Calculated properties

harmonic transition-state theory on RPBE//rev-vdW-DF2 gives dissociation of adsorbed AlF<sub>2</sub>I into AlFI* and F* on Al-terminated ZrAl<sub>3</sub>(110) (D0₂₃ structure) a log₁₀ of the forward rate constant k<sub>f</sub> (s⁻¹) at 200 °C of 8.4, a log₁₀ of the forward rate constant k<sub>f</sub> (s⁻¹) at 300 °C of 9.2, a log₁₀ of the forward rate constant k<sub>f</sub> (s⁻¹) at 400 °C of 9.8, a log10(k<sub>rev</sub>/s⁻¹) at 300 °C, per site at unit coverages of 10.7 and a log10 of the reactive sticking probability at 300 °C of 0.0.

PBEsol on r2SCAN geometries gives Mo on a lattice site (Mo<sub>Hf</sub>) in hafnium metal (Hf) (space group P6<sub>3</sub>/mmc) (remark: not checked against measurements) a solution energy of Mo relative to bulk Mo of 1.06 eV.

DFT (PBEsol) gives the band of the bend of OH bonded to Si (the higher in wavenumber of 2 such; one mode per cell) at the reacting site after the step O-H* + Hf(OiPr)4 → O-Hf(OiPr)3* + iPrOH on low-cristobalite SiO<sub>2</sub>(101) (single-silanol coverage: 4.9 nm⁻²) (1.6 nm² surface cell) (remark: not checked against measurements; another conformer than in r2SCAN+rVV10; the product may have lower forms; rough, from few k-points) an infrared intensity per cell, sum of the two in-plane polarizations of 58 km/mol.

DFT (r2SCAN) predicts that an O atom (bonded to 3 In; 2.44 Å from the defect) at interstitial H (charge -1; as a hydroxyl; nearest metals In at 2.6 Å, In at 2.6 Å, In at 2.8 Å, In at 2.9 Å and In at 3.3 Å) in indium gallium oxide (amorphous, 2 In per 1 Ga) (remark: such values missed their lab check; a learned potential made the glass; metals trap two of the electrons, and in HSE06 such forms are almost never as stable as charge +1) has a C_Q(¹⁷O) of 4.06 MHz and a quadrupolar asymmetry of 0.55.

ωB97X-D3(BJ) gives the gas-phase reaction Ta(CH<sub>3</sub>)<sub>3</sub>Cl<sub>2</sub> + HCOOH → Ta(HCOO)(CH<sub>3</sub>)<sub>2</sub>Cl<sub>2</sub> + CH<sub>4</sub> a length of the newly formed Ta–O bond in the first product of 2.05 Å, a Mayer's bond order for the new tantalum-oxygen bond in the first-listed product of 1.04, a Ta Hirshfeld charge (first product) of 0.70 e, a d(H–C) of the new bond in the second product of 1.10 Å and a Mayer bond order (MBO) of the newly formed H–C bond in the second product of 1.00.

DFT (r2SCAN) predicts that ZnTe (F-43m) with As on 1.56% of the Te sites (2.8×10²⁰ cm⁻³) (periodic array of neutral dopants, at the undoped r2SCAN+rVV10 lattice, no spin-orbit coupling) (remark: not checked against measurements) has a band velocity at E<sub>F</sub> normalised to the undoped value after correction for band folding by the dopant array of 0.96, a fraction of spectral weight remaining in the unfolded band at the Fermi surface (FS) of 92 %, an As band character at E<sub>F</sub> of 3.5 % and a fraction of the band on the replaced host atom prior to doping, at the Fermi surface of 1.3 %.

RPBE//rev-vdW-DF2 predicts that the reaction SiH3N(CH3)2* → N(CH3)2* + SiH3* on Si-terminated tetragonal WSi2(112) precovered with 4.0 N(CH3)2 per nm² (1.24 nm² cell) (remark: only an estimate, as no saddle converged; the reactant is unbound in this method, so this means little) has a forward barrier E<sub>a</sub>,fwd, referenced to the adsorbed reactant of 3.24 eV.

hybrid DFT (HSE06) gives interstitial H in amorphous Sn-Zn oxide (Sn:Zn = 1:2) (mean over samples) (remark: a learned potential made the glass; not checked against measurements; the RPA puts such levels lower in energy) a (+1/-1) CTL below the CBM (minimum-energy site for each charge, hydridic H only at -1) of -0.79 eV.